Simulation summary

Q: What does r2SCAN give for tetragonal SnTa$_{3}$V$_{4}$ [P4/mmm]?
A: The mean Bader basin volume (Ta) is 18.9 Å³, the mean Bader basin volume (V) is 12.8 Å³ and the mean Bader basin volume (Sn) is 22.1 Å³.